{"formula": "Cd₃HfRh₈ intermetallic", "sg": "P3m1", "xc": "r2SCAN", "formation energy per atom [eV atom⁻¹]": -0.24}
{"formula": "ordered Cd₀.₅Zn₀.₅S₀.₇₅Se₀.₂₅", "sg": "R3m", "xc": "WC", "remark": "doubtful: it includes the strain energy of another functional's geometry", "formation energy per atom [eV atom⁻¹]": -0.67}
{"formula": "NbIrCuAl₅ intermetallic", "sg": "P3m1", "xc": "r2SCAN", "formation energy per atom [eV atom⁻¹]": -0.43}
{"formula": "Pd₂CuSn intermetallic", "sg": "Pmmn", "xc": "MS0", "remark": "doubtful: it includes the strain energy of another functional's geometry", "formation energy per atom [eV atom⁻¹]": -0.45}
{"formula": "TiFe₂In intermetallic", "sg": "P4/mmm", "xc": "WC", "remark": "doubtful: it includes the strain energy of another functional's geometry", "formation energy per atom [eV atom⁻¹]": 0.01}
{"formula": "Au₂Ni₂SnBi intermetallic", "sg": "Cmcm", "xc": "r2SCAN", "formation energy per atom [eV atom⁻¹]": 0.01}
{"formula": "ZrPd₂Ge₃ (zirconium palladium germanide)", "sg": "I4/mmm", "xc": "BEEF-vdW", "remark": "doubtful: it includes the strain energy of another functional's geometry", "formation energy per atom [eV atom⁻¹]": -0.35}
{"formula": "Ga₄NP₂Sb", "sg": "Pmm2", "xc": "HSE06", "remark": "doubtful: it includes the strain energy of another functional's geometry", "formation energy per atom [eV atom⁻¹]": -0.18}
{"formula": "HfTaGe (hafnium tantalum germanide)", "sg": "P4/nmm", "xc": "HSE06", "remark": "doubtful: it includes the strain energy of another functional's geometry", "formation energy per atom [eV atom⁻¹]": -0.66}
{"formula": "ordered Hg₀.₇₅Zn₀.₂₅S", "sg": "Amm2", "case": "Imm2 atomic arrangement", "xc": "PET-OMat-S (machine-learned potential)", "formation energy per atom [eV atom⁻¹]": -0.28}
{"formula": "Ti₂TaSe₂Te₄", "sg": "P3m1", "xc": "HSE06", "remark": "doubtful: it includes the strain energy of another functional's geometry", "formation energy per atom [eV atom⁻¹]": -0.76}
{"formula": "Pb3CGe2", "sg": "P-4m2", "xc": "HSE06", "remark": "doubtful: it includes the strain energy of another functional's geometry", "formation energy per atom [eV atom⁻¹]": 0.83}
{"formula": "TiCuB (titanium copper boride)", "sg": "P3̄m1", "xc": "GAM", "formation energy per atom [eV atom⁻¹]": -0.46}
{"formula": "InSnTe (indium tin telluride)", "sg": "R3̄m", "xc": "optPBE-vdW", "formation energy per atom [eV atom⁻¹]": -0.21}
{"formula": "Sn₃Te₂Se", "sg": "R32", "xc": "r2SCAN", "formation energy per atom [eV atom⁻¹]": -0.14}
{"formula": "Y₂S₂Te", "sg": "P3̄m1", "xc": "PBEsol", "formation energy per atom [eV atom⁻¹]": -1.90}
{"formula": "tripotassium hexafluoroaluminate", "sg": "I4/mmm", "xc": "HSE06", "formation energy per atom [eV atom⁻¹]": -3.22, "experiment": "K3AlF6 (tetragonal, I41/a): formation enthalpy = -3326.3 kJ/mol (298 K)"}
{"formula": "MgNbRh2", "sg": "Fm-3m", "xc": "TPSS", "remark": "doubtful: it includes the strain energy of another functional's geometry", "formation energy per atom [eV atom⁻¹]": -0.46}
{"formula": "Ga2Te3", "sg": "Fmm2", "xc": "LDA", "remark": "doubtful: it includes the strain energy of another functional's geometry", "formation energy per atom [eV atom⁻¹]": -0.14, "experiment": "Ga2Te3 (F-43m): formation enthalpy = -199 kJ/mol, or -0.4125 eV/atom (298 K, calorimetry)"}
{"formula": "Co₂PtNi₂Al₅ intermetallic", "sg": "P4mm", "xc": "HSE06", "remark": "doubtful: it includes the strain energy of another functional's geometry", "formation energy per atom [eV atom⁻¹]": -0.69}
{"formula": "Nb₅MoCo₄ intermetallic", "sg": "P4/mmm", "xc": "MACE-MPA-0 (machine-learned potential)", "formation energy per atom [eV atom⁻¹]": -0.03}
{"formula": "Sc₆TeS₄", "sg": "C2/m", "xc": "MACE-MPA-0 (machine-learned potential)", "formation energy per atom [eV atom⁻¹]": -1.55}
{"formula": "Au₄AgGa intermetallic", "sg": "Cmmm", "xc": "r2SCAN", "formation energy per atom [eV atom⁻¹]": -0.05}
{"formula": "ordered Hf₀.₅Ti₀.₅MoO₅", "sg": "P1̄", "xc": "HSE06", "formation energy per atom [eV atom⁻¹]": -2.50}
{"formula": "CuGa3", "sg": "Cmmm", "xc": "r²SCAN-L", "remark": "doubtful: it includes the strain energy of another functional's geometry", "formation energy per atom [eV atom⁻¹]": 0.12}
{"formula": "IrAsTe", "sg": "Pca2₁", "xc": "r2SCAN", "formation energy per atom [eV atom⁻¹]": -0.52}
{"formula": "Ag3AuC4N4S4", "sg": "P1", "xc": "r2SCAN", "remark": "doubtful: it includes the strain energy of another functional's geometry", "formation energy per atom [eV atom⁻¹]": 0.19}
{"formula": "MnFe₂MgN (manganese iron magnesium nitride)", "sg": "P4/mmm", "xc": "r2SCAN", "remark": "doubtful: it relaxed to a cell whose proportions differ from the given one's by over 8%", "formation energy per atom [eV atom⁻¹]": -0.12}
{"formula": "ordered PbAl₀.₅Ga₀.₅SnH", "sg": "P3m1", "xc": "MACE-MPA-0 (machine-learned potential)", "formation energy per atom [eV atom⁻¹]": 0.15}
{"formula": "ordered Cd₀.₂₅Zn₀.₇₅O", "sg": "R3̄m", "xc": "r²SCAN+D4", "remark": "doubtful: it includes the strain energy of another functional's geometry", "formation energy per atom [eV atom⁻¹]": -1.50}
{"formula": "IrCo3CuAl3", "sg": "P4mm", "xc": "BLYP", "remark": "doubtful: it includes the strain energy of another functional's geometry", "formation energy per atom [eV atom⁻¹]": -0.31}
{"formula": "Na₂MnSnTe₄ (sodium manganese tin telluride)", "sg": "P4̄", "xc": "vdW-DF-cx", "remark": "doubtful: it includes the strain energy of another functional's geometry", "formation energy per atom [eV atom⁻¹]": -0.35}